Relaxed structures from a DFT study of Cd on B's site at the B core of the 90° Shockley partial in BAs (F-43m)

They can include metastable forms and reference structures, such as a clean host or a free molecule. Learned potentials proposed many of the starting structures, and made any amorphous part.

The defect in the dipole's cell (As288B287Cd, charge -1), relaxed in r2SCAN:
576
Lattice="16.5858 -16.6472 0.0114 18.557 16.6472 -0.0169 0 0 13.5337" pbc="T T T"
As 17.322 -14.204 0.023
B 19.231 -13.493 0.019
As 13.285 -11.446 0.017
As 19.15 -11.422 0.015
B 15.237 -10.741 0.019
B 21.066 -10.699 0.007
As 9.283 -8.683 0.017
As 15.205 -8.66 0.016
As 21.039 -8.647 0.007
B 17.162 -7.967 0.015
As 17.183 -5.891 0.017
As 22.987 -5.914 0.003
B 24.929 -5.254 0.014
B 7.257 -5.175 0.01
B 13.267 -5.183 0.014
B 19.146 -5.2 0.012
As 24.965 -3.207 0.025
As 13.347 -3.096 0.016
As 19.23 -3.126 0.016
B 3.217 -2.426 0.022
B 15.361 -2.418 0.017
B 21.202 -2.446 0.006
As 15.582 -0.343 0.032
B 0.988 0.356 0.03
B 17.566 0.352 0.015
As 17.797 2.425 0.017
As 29.992 2.37 0.017
B 25.825 3.014 0.026
B 19.787 3.118 0.014
B 31.932 3.123 0.011
B 14.023 3.184 0.001
As 25.849 5.131 0.011
As 14.08 5.237 0.002
As 19.891 5.194 0.01
B 27.84 5.841 0.005
B 16.024 5.909 0.004
B 21.874 5.876 0.011
As 16.057 7.972 0.004
As 21.906 7.961 0.007
B 12.192 8.645 0.002
B 17.998 8.665 0.002
B 23.876 8.653 0.009
As 12.185 10.681 0.018
As 17.979 10.736 0
As 23.859 10.749 0.002
B 14.106 11.385 -0.007
B 19.916 11.435 0
As 19.84 13.512 0
B 15.942 14.184 -0.007
B 26.904 -2.583 0.087
As 2.989 -0.335 0.06
B 6.731 0.403 0.058
As 27.183 -0.583 0.331
B 11.626 0.565 0.308
B 9.974 0.52 0.992
As 8.692 2.146 1.527
As 10.307 -3.014 1.592
As 29.469 -0.541 1.599
As 11.209 5.57 1.648
B 7.363 5.967 1.64
As 14.406 -14.215 1.711
B 16.33 -13.501 1.713
As 16.237 -11.429 1.709
As 22.037 -11.393 1.689
B 12.257 -10.786 1.708
B 18.172 -10.729 1.706
As 12.238 -8.676 1.701
As 18.139 -8.658 1.704
As 23.932 -8.648 1.676
B 8.292 -7.966 1.709
B 14.214 -7.973 1.709
B 20.08 -7.958 1.701
B 25.871 -7.99 1.69
As 25.871 -5.962 1.703
As 14.233 -5.881 1.711
As 20.099 -5.894 1.703
As 8.291 -5.841 1.697
B 27.807 -5.322 1.736
B 16.216 -5.196 1.71
B 22.049 -5.212 1.698
B 10.283 -5.131 1.651
As 4.247 -3.1 1.716
As 16.299 -3.116 1.716
As 22.121 -3.144 1.702
B 29.704 -2.567 1.698
B 24.074 -2.481 1.713
B 6.201 -2.358 1.728
B 12.39 -2.359 1.688
B 18.29 -2.425 1.708
As 18.491 -0.352 1.703
As 24.252 -0.4 1.697
B 20.495 0.341 1.683
B 33.238 0.347 1.687
B 14.705 0.362 1.736
As 14.891 2.436 1.715
As 20.75 2.411 1.697
As 3.634 2.458 1.707
B 28.872 2.976 1.704
B 16.857 3.126 1.707
B 22.785 3.075 1.699
B 5.51 3.199 1.681
As 28.829 5.114 1.696
As 16.962 5.199 1.7
As 22.86 5.166 1.699
B 24.861 5.832 1.714
B 18.926 5.892 1.7
B 13.174 5.973 1.694
As 13.185 8.007 1.699
As 18.966 7.969 1.696
As 24.878 7.952 1.701
B 15.109 8.683 1.696
B 20.925 8.664 1.696
As 15.082 10.73 1.694
As 20.911 10.748 1.694
B 17.001 11.431 1.692
B 22.865 11.458 1.695
As 16.924 13.495 1.686
B 18.834 14.205 1.689
As 18.622 16.295 1.696
As 27.81 -3.3 1.773
As 12.746 -0.286 1.789
B 3.962 0.378 1.766
As 26.744 2.311 1.758
Cd 10.869 3.192 1.785
As 6.031 -0.253 1.858
B 26.216 0.284 1.88
As 9.885 -0.267 3.061
B 9.414 -2.315 3.302
B 30.295 0.308 3.331
B 8.334 3.302 3.297
As 8.336 5.316 3.315
As 17.328 -14.203 3.404
B 19.234 -13.488 3.407
As 13.284 -11.451 3.398
As 19.151 -11.422 3.398
B 15.237 -10.744 3.398
B 21.07 -10.715 3.39
As 9.28 -8.687 3.398
As 15.206 -8.664 3.397
As 21.039 -8.659 3.39
B 11.251 -7.959 3.388
B 17.163 -7.968 3.396
B 22.971 -7.974 3.375
As 17.185 -5.893 3.397
As 22.977 -5.931 3.388
As 11.259 -5.841 3.372
B 24.915 -5.292 3.391
B 13.256 -5.167 3.402
B 19.146 -5.199 3.394
B 7.31 -5.111 3.398
As 24.942 -3.267 3.401
As 30.646 -3.2 3.404
As 13.314 -3.073 3.419
As 19.232 -3.127 3.396
As 7.3 -2.972 3.393
B 3.2 -2.431 3.4
B 15.344 -2.411 3.412
B 21.196 -2.439 3.393
As 21.377 -0.365 3.387
As 32.306 -0.375 3.359
As 2.972 -0.338 3.414
B 23.336 0.298 3.385
B 0.997 0.358 3.393
B 17.568 0.353 3.417
As 17.802 2.426 3.4
As 23.722 2.359 3.418
As 29.975 2.378 3.377
As 6.439 2.579 3.43
B 14.018 3.122 3.441
B 19.793 3.117 3.389
B 31.927 3.117 3.379
As 25.845 5.121 3.428
As 14.058 5.198 3.395
As 19.895 5.196 3.388
B 27.839 5.835 3.394
B 16.009 5.889 3.392
B 21.88 5.879 3.388
B 10.247 6.012 3.389
As 10.246 8.032 3.401
As 16.05 7.958 3.388
As 21.915 7.972 3.386
B 12.201 8.65 3.399
B 17.992 8.657 3.388
B 23.891 8.672 3.389
As 12.192 10.681 3.412
As 17.974 10.73 3.384
As 23.888 10.785 3.383
B 14.108 11.393 3.393
B 19.911 11.43 3.384
As 19.831 13.505 3.38
B 15.945 14.187 3.378
B 26.856 -2.599 3.468
As 15.562 -0.337 3.452
B 11.84 0.299 3.525
B 25.816 3.001 3.464
As 12.15 2.332 3.628
As 26.659 -0.595 3.679
B 6.927 0.578 3.69
B 8.578 0.556 4.4
As 9.198 2.519 4.943
As 24.275 -0.519 5.007
B 7.369 5.964 5.032
As 14.394 -14.219 5.091
B 16.324 -13.506 5.095
As 16.232 -11.433 5.092
As 22.031 -11.38 5.094
B 12.28 -10.754 5.088
B 18.168 -10.733 5.09
As 12.253 -8.66 5.08
As 18.134 -8.663 5.088
As 23.934 -8.642 5.068
B 8.288 -7.972 5.09
B 14.222 -7.966 5.087
B 20.074 -7.966 5.082
B 25.866 -7.958 5.096
As 8.29 -5.851 5.087
As 14.241 -5.881 5.089
As 20.09 -5.905 5.085
As 25.87 -5.934 5.098
B 27.811 -5.295 5.116
B 16.221 -5.197 5.089
B 22.033 -5.229 5.079
B 10.276 -5.14 5.072
As 27.804 -3.265 5.14
As 22.097 -3.177 5.083
As 4.226 -3.12 5.084
As 16.31 -3.12 5.093
As 10.298 -3.026 5.053
B 24.033 -2.537 5.08
B 29.67 -2.5 5.084
B 6.16 -2.367 5.082
B 18.296 -2.425 5.088
As 18.498 -0.35 5.097
As 29.509 -0.405 5.055
B 20.473 0.347 5.079
B 33.242 0.346 5.059
B 3.844 0.375 5.12
As 26.986 2.333 5.143
As 14.935 2.435 5.126
As 20.734 2.417 5.087
As 3.615 2.463 5.096
B 16.892 3.122 5.108
B 22.751 3.098 5.085
B 28.952 3.08 5.09
B 5.484 3.225 5.11
As 11.185 5.225 5.06
As 16.969 5.197 5.086
As 22.848 5.179 5.084
As 28.878 5.167 5.081
B 13.124 5.902 5.083
B 18.931 5.89 5.082
B 24.846 5.853 5.096
As 13.149 7.953 5.085
As 18.968 7.966 5.079
As 24.872 7.96 5.084
B 15.087 8.642 5.079
B 20.925 8.658 5.079
As 15.076 10.697 5.076
As 20.908 10.74 5.074
B 16.995 11.419 5.075
B 22.859 11.444 5.074
As 16.927 13.492 5.071
B 18.84 14.202 5.073
As 18.641 16.295 5.068
B 12.353 -2.401 5.158
As 5.801 -0.282 5.168
B 14.599 0.358 5.168
B 11.143 3.154 5.151
As 12.53 -0.334 5.299
B 27.555 0.298 5.26
As 8.678 -0.269 6.407
B 9.138 -2.335 6.668
B 23.406 0.302 6.717
B 30.419 0.303 6.726
B 8.34 3.255 6.665
As 8.322 5.284 6.715
B 10.25 5.949 6.743
As 17.318 -14.205 6.793
B 19.224 -13.494 6.793
As 13.285 -11.446 6.783
As 19.149 -11.421 6.783
B 15.237 -10.74 6.784
B 21.065 -10.694 6.778
As 9.281 -8.686 6.783
As 15.204 -8.661 6.781
As 21.037 -8.643 6.776
B 11.256 -7.973 6.771
B 17.161 -7.966 6.78
B 22.973 -7.957 6.761
As 11.275 -5.869 6.756
As 17.182 -5.891 6.782
As 22.986 -5.91 6.771
B 7.258 -5.173 6.777
B 13.272 -5.201 6.79
B 19.143 -5.199 6.777
B 24.928 -5.248 6.788
As 24.961 -3.202 6.792
As 30.644 -3.219 6.76
As 7.191 -3.08 6.769
As 13.356 -3.124 6.8
As 19.227 -3.127 6.78
B 3.216 -2.429 6.79
B 15.364 -2.427 6.789
B 21.194 -2.441 6.771
As 15.59 -0.35 6.807
As 21.401 -0.368 6.754
As 32.36 -0.375 6.753
As 2.991 -0.338 6.832
B 17.57 0.349 6.785
B 0.993 0.355 6.804
B 6.741 0.396 6.841
As 17.817 2.423 6.793
As 23.736 2.364 6.752
As 29.995 2.372 6.78
As 6.48 2.491 6.771
As 12.07 2.547 6.846
B 25.818 2.999 6.787
B 19.797 3.118 6.784
B 31.933 3.125 6.775
B 14.009 3.176 6.792
As 25.846 5.122 6.775
As 14.081 5.227 6.779
As 19.893 5.194 6.777
B 27.837 5.837 6.769
B 16.024 5.905 6.776
B 21.875 5.877 6.777
As 10.25 7.984 6.755
As 16.055 7.966 6.773
As 21.907 7.962 6.773
B 12.191 8.642 6.776
B 17.996 8.662 6.77
B 23.876 8.653 6.776
As 12.183 10.682 6.79
As 17.978 10.733 6.768
As 23.861 10.75 6.769
B 14.106 11.379 6.76
B 19.915 11.433 6.768
As 19.84 13.509 6.768
B 15.944 14.181 6.76
B 26.902 -2.583 6.854
As 27.169 -0.586 7.113
B 11.612 0.555 7.084
B 9.955 0.556 7.764
As 29.47 -0.546 8.312
As 9.321 2.537 8.297
As 23.93 -8.646 8.443
B 10.284 -5.133 8.418
As 10.308 -3.015 8.359
As 24.209 -0.399 8.443
B 5.507 3.196 8.447
B 7.361 5.969 8.408
As 14.398 -14.217 8.476
B 16.317 -13.502 8.477
As 16.232 -11.43 8.474
As 22.036 -11.393 8.456
B 12.255 -10.789 8.474
B 18.167 -10.728 8.471
As 12.237 -8.68 8.468
As 18.135 -8.658 8.47
B 8.292 -7.968 8.475
B 14.215 -7.982 8.478
B 20.074 -7.955 8.466
B 25.873 -7.997 8.456
As 25.872 -5.968 8.466
As 14.237 -5.894 8.482
As 20.093 -5.893 8.468
As 8.292 -5.843 8.463
B 27.804 -5.314 8.511
B 16.216 -5.202 8.478
B 22.042 -5.213 8.464
As 27.798 -3.286 8.545
As 4.245 -3.104 8.483
As 16.302 -3.122 8.485
As 22.11 -3.147 8.465
B 29.7 -2.571 8.457
B 24.059 -2.48 8.476
B 6.2 -2.365 8.495
B 12.394 -2.369 8.461
B 18.288 -2.429 8.475
As 18.479 -0.354 8.476
B 20.465 0.341 8.452
B 33.232 0.346 8.454
B 3.962 0.376 8.534
B 14.702 0.361 8.505
As 26.732 2.306 8.527
As 14.912 2.439 8.48
As 20.751 2.411 8.468
As 3.629 2.456 8.47
B 28.868 2.975 8.467
B 16.874 3.127 8.478
B 22.782 3.079 8.465
B 11.172 3.307 8.465
As 28.826 5.112 8.46
As 16.97 5.199 8.468
As 22.858 5.168 8.466
As 11.203 5.312 8.454
B 24.86 5.829 8.479
B 13.142 5.938 8.463
B 18.931 5.893 8.467
As 13.159 7.975 8.467
As 18.967 7.969 8.464
As 24.879 7.95 8.467
B 15.09 8.66 8.463
B 20.926 8.664 8.463
As 15.073 10.715 8.461
As 20.911 10.747 8.461
B 16.994 11.42 8.459
B 22.865 11.456 8.462
As 16.92 13.487 8.453
B 18.83 14.199 8.457
As 18.616 16.29 8.464
As 6.03 -0.266 8.629
As 12.738 -0.297 8.55
B 26.174 0.279 8.657
As 9.848 -0.246 9.791
B 8.335 3.275 10.014
B 21.062 -10.709 10.149
B 22.965 -7.978 10.14
As 11.261 -5.845 10.137
B 24.909 -5.301 10.146
B 9.407 -2.307 10.057
As 21.348 -0.368 10.148
As 32.278 -0.382 10.114
B 23.302 0.304 10.122
B 30.243 0.305 10.085
As 29.963 2.378 10.142
As 12.025 2.481 10.108
B 31.92 3.114 10.145
As 8.326 5.299 10.079
B 10.246 5.977 10.134
As 10.247 8.003 10.146
As 23.888 10.783 10.15
As 19.828 13.502 10.147
B 15.938 14.183 10.142
As 17.311 -14.205 10.162
B 19.21 -13.491 10.157
As 13.28 -11.454 10.164
As 19.144 -11.423 10.16
B 15.234 -10.748 10.166
As 9.28 -8.688 10.165
As 15.204 -8.669 10.167
As 21.032 -8.657 10.151
B 11.251 -7.962 10.154
B 17.161 -7.972 10.164
As 17.183 -5.897 10.166
As 22.971 -5.937 10.151
B 13.258 -5.175 10.169
B 19.143 -5.202 10.162
B 7.31 -5.114 10.164
As 24.924 -3.285 10.154
As 30.638 -3.202 10.169
As 13.318 -3.081 10.179
As 19.226 -3.131 10.163
As 7.298 -2.977 10.157
B 3.196 -2.434 10.165
B 15.346 -2.414 10.179
B 21.188 -2.444 10.158
As 2.965 -0.342 10.178
As 15.562 -0.339 10.216
B 0.988 0.356 10.157
B 11.788 0.389 10.219
B 17.566 0.352 10.187
As 17.813 2.425 10.164
As 23.715 2.363 10.183
As 6.448 2.559 10.15
B 25.813 3.004 10.234
B 13.979 3.144 10.163
B 19.8 3.119 10.158
As 25.842 5.123 10.195
As 14.067 5.21 10.153
As 19.898 5.197 10.157
B 27.838 5.833 10.161
B 16.016 5.894 10.156
B 21.882 5.881 10.156
As 16.049 7.958 10.153
As 21.916 7.972 10.153
B 12.193 8.643 10.16
B 17.991 8.657 10.154
B 23.892 8.672 10.155
As 12.188 10.676 10.178
As 17.973 10.728 10.151
B 14.102 11.389 10.158
B 19.909 11.428 10.151
B 26.825 -2.59 10.251
B 6.917 0.561 10.449
As 26.514 -0.586 10.523
B 8.564 0.551 11.149
As 24.235 -0.558 11.702
As 9.17 2.512 11.69
As 22.021 -11.378 11.844
As 12.253 -8.66 11.848
As 23.931 -8.65 11.828
B 20.072 -7.969 11.849
B 25.858 -7.953 11.828
As 25.865 -5.933 11.848
B 22.031 -5.238 11.845
B 10.278 -5.138 11.833
As 22.085 -3.188 11.847
As 4.223 -3.124 11.849
As 10.297 -3.022 11.804
B 24.025 -2.571 11.838
B 6.156 -2.374 11.842
As 29.477 -0.409 11.825
B 20.475 0.347 11.849
B 33.216 0.344 11.821
As 3.59 2.462 11.83
B 16.882 3.127 11.848
B 5.443 3.231 11.803
B 11.111 3.177 11.764
As 11.174 5.247 11.815
As 16.97 5.201 11.848
As 28.877 5.169 11.849
B 13.121 5.904 11.841
B 18.932 5.891 11.848
B 7.366 5.95 11.799
As 13.148 7.955 11.847
As 18.968 7.966 11.845
B 15.086 8.644 11.844
B 20.925 8.658 11.845
As 15.074 10.7 11.842
As 20.906 10.739 11.841
B 16.993 11.42 11.841
B 22.857 11.442 11.84
As 16.923 13.493 11.837
B 18.837 14.202 11.839
As 18.627 16.293 11.83
As 14.387 -14.22 11.858
B 16.319 -13.509 11.861
As 16.23 -11.436 11.859
B 12.279 -10.754 11.856
B 18.166 -10.736 11.856
As 18.133 -8.665 11.856
B 8.29 -7.972 11.857
B 14.222 -7.966 11.856
As 14.241 -5.88 11.856
As 20.087 -5.909 11.852
As 8.291 -5.85 11.852
B 27.807 -5.298 11.877
B 16.221 -5.197 11.857
As 27.796 -3.268 11.908
As 16.31 -3.121 11.861
B 29.66 -2.501 11.85
B 12.344 -2.376 11.886
B 18.296 -2.426 11.857
As 18.497 -0.351 11.868
As 5.792 -0.293 11.925
B 3.838 0.373 11.879
B 14.591 0.368 11.918
As 26.982 2.344 11.917
As 14.917 2.441 11.85
As 20.735 2.418 11.857
B 22.752 3.098 11.855
B 28.95 3.081 11.861
As 22.849 5.18 11.853
B 24.847 5.855 11.864
As 24.873 7.962 11.851
As 12.517 -0.284 12.004
B 27.514 0.3 12.044
As 8.678 -0.295 13.145
As 12.151 2.476 13.327
B 9.139 -2.353 13.423
B 8.259 3.232 13.387
B 11.257 -7.969 13.537
B 22.976 -7.962 13.525
As 11.274 -5.862 13.52
As 30.641 -3.212 13.529
As 7.187 -3.082 13.534
As 21.433 -0.375 13.506
As 32.344 -0.373 13.524
B 23.48 0.305 13.482
B 30.393 0.297 13.508
As 23.754 2.372 13.516
As 6.396 2.51 13.458
As 8.321 5.266 13.485
B 10.226 6.009 13.472
As 10.232 8.028 13.491
